DFT results

Task: estimate the DFT-HSE06 result for interstitial Mo in HfO2 (Pca21).
Answer: closest molybdenum–oxygen distance, charge state 0 2.09 Å

Q: What does PBEsol (partly with r2SCAN force constants) + T-matrix and Boltzmann transport give for an arsenic-for-indium substitution in ZnInGaO4 (R3m) (ordered model, charge +2, no free-carrier scattering, 1e20 defects/cm³) (remark: the same calculation in r2SCAN missed its lab check on dopants that give free carriers; the real, disordered material conducts heat much less well)?
A: The average defect scattering rate of 0.5 THz phonons from mass contrast alone is 0.0020 ns⁻¹, the average defect scattering rate of 1 THz phonons from mass contrast alone is 0.031 ns⁻¹, the average defect scattering rate of 1.5 THz phonons from mass contrast alone is 0.17 ns⁻¹, the average defect scattering rate of 2 THz phonons from mass contrast alone is 0.44 ns⁻¹, the average defect scattering rate of 3 THz phonons from mass contrast alone is 8.7 ns⁻¹ and the average defect scattering rate of 4 THz phonons from mass contrast alone is 11 ns⁻¹.

Task: estimate the RPBE result for Co_2/WC(0001)-W (clean surface, W-terminated) (lowest form found, unreacted with the surface) (remark: the same calculation in r2SCAN+rVV10 missed its lab check).
Answer: binding energy per atom relative to isolated adatoms (positive = bound) -0.03 eV, E_detach (one atom to an isolated adatom) -0.07 eV, E_f/atom, referenced to the bulk metal 0.42 eV and cohesive energy per atom of the adsorbed cluster, including its bonding to the surface, vs. free atoms (positive = bound) 3.93 eV

Q: What does transition-state theory on ωB97M-V//r2SCAN+rVV10 give for the reaction O-H* + Hf(MeCp)2Me(OMe) → O-Hf(MeCp)2(OMe)* + CH4 (Hf(MeCp)2Me(OMe) = methoxo(methyl)bis(methylcyclopentadienyl)hafnium) at a full inhibitor layer of butylphosphonic acid (bound by BuPO3H2 + OH* → PC4H10O3* + H2O; 3.4 per nm²) on a-SiO2 with an OH site density of 4.1 sites/nm² (1.45 nm² cell, gas at 10 Pa) (remark: not checked against measurements; from a constrained structure, not a true saddle; one patch of a glass that a learned potential made; the final products' energy is unknown; the slab has a lower form; with estimated vibrations)?
A: The log10 of the net rate per site in s⁻¹ at 150 °C, ignoring competing reactions is -44.6, the log10 of the net rate per site in s⁻¹ at 250 °C, ignoring competing reactions is -36.8 and the log10 of the net rate per site in s⁻¹ at 350 °C, ignoring competing reactions is -31.5.

Task: estimate the HSE06 on r2SCAN geometries result for an O atom (bonded to 1 In and 3 Zn; 3.05 Å from the defect) at an O vacancy holding one H (charge +1; as H on metal; the missing O was bonded to 3 In and 1 Zn; nearest metals Zn at 1.9 Å, In at 2.2 Å, In at 2.6 Å, In at 2.7 Å and Zn at 2.7 Å) in amorphous indium zinc oxide with an atomic In:Zn ratio of 1:1 (remark: such values missed their lab check; a learned potential made the glass).
Answer: ¹⁷O quadrupole coupling C_Q (eQV_zz/h) 4.40 MHz

Task: estimate the DFT (LDA) result for wurtzite ZnO doped with 8.33% Be on the cation sites ((0001) film at -2% biaxial strain, one quasi-random Zn44Be4O48 cell) (remark: not checked against measurements).
Answer: thickness-mode electromechanical coupling coefficient kt² 4.4 %

Task: estimate the r2SCAN-D4//ωB97X-D3(BJ) result for gaseous WOBr2 (name: dibromooxotungsten) (remark: not checked against measurements).
Answer: VDE (anion) 1.92 eV

Task: estimate the harmonic transition-state theory on rev-vdW-DF2 result for the reaction MoOF4* → MoF4* + O* on Mo(110) (remark: this method missed its lab check on barriers; the barrier may be too low, as DFT didn't follow the whole path; it probably has a faster way to split).
Answer: log10 of the forward rate coefficient in s⁻¹ at 200 °C 11.3, log10 of the forward rate coefficient in s⁻¹ at 300 °C 11.6, log10 of the forward rate coefficient in s⁻¹ at 400 °C 11.8, log10 of the site-normalized backward rate constant in s⁻¹ at unit coverages, 300 °C 3.1 and log10 of the fraction of gas-phase collisions with the surface that lead to reaction at 300 °C 0.0